Within HSE06, RbMnAtO6 (No. 149) is found to have a theoretical minimum direct band gap of 2.62 eV and a theoretical SOC-corrected band gap of 2.60 eV. K3Na3ZnF8 (No. 166) was studied in r2SCAN, where its theoretical minimum direct band gap equals 5.59 eV. (C6H18N2)Cl2 (P-1) was studied in HSE06, where its theoretical minimum direct band gap equals 7.06 eV and its theoretical SOC-corrected band gap equals 6.96 eV. Within HSE06, Cs4OsO6 (R-3c) is found to have a theoretical minimum direct band gap of 2.79 eV, a theoretical SOC-corrected band gap of 2.60 eV and a theoretical minimum direct band gap with spin-orbit coupling of 2.60 eV. Within HSE06, TlNpMoO6 (No. 163) is found to have a theoretical minimum direct band gap of 2.62 eV. TlAg(CO3)2 (No. 148) was studied in HSE06, where its theoretical minimum direct band gap equals 2.35 eV, its theoretical SOC-corrected band gap equals 2.27 eV and its theoretical minimum direct band gap with spin-orbit coupling equals 2.31 eV. Within HSE06, CaAl2Cl8 (I41/acd) is found to have a theoretical minimum direct band gap of 6.95 eV and a theoretical SOC-corrected band gap of 6.92 eV. La2MnO6 (No. 15) was studied in HSE06, where its theoretical minimum direct band gap equals 1.88 eV. Within HSE06, Cs2UI2Cl4 (No. 139) is found to have a theoretical minimum direct band gap of 3.08 eV. K5GaO4 (No. 59) was studied in HSE06, where its theoretical minimum direct band gap equals 3.45 eV and its theoretical SOC-corrected band gap equals 3.45 eV. CsKCdBr4 (No. 11) was studied in r2SCAN+rVV10, where its theoretical minimum direct band gap equals 3.77 eV. Within HSE06, Li3HfV2S6 (No. 12) is found to have a theoretical minimum direct band gap of 1.17 eV and a theoretical SOC-corrected band gap of 1.15 eV. Within HSE06, Er(HSO4)3 (No. 14) (remark: 4f levels left out) is found to have a theoretical minimum direct band gap of 8.15 eV. RbPaNb2O8 (No. 164) was studied in HSE06, where its theoretical minimum direct band gap equals 5.39 eV, its theoretical SOC-corrected band gap equals 5.17 eV and its theoretical minimum direct band gap with spin-orbit coupling equals 5.27 eV. Dy2NpN4 (No. 55) was studied in HSE06 (remark: 4f levels left out), where its theoretical minimum direct band gap equals 2.63 eV. Gd(SH)2Cl (No. 11) was studied in HSE06, where its theoretical minimum direct band gap equals 3.34 eV.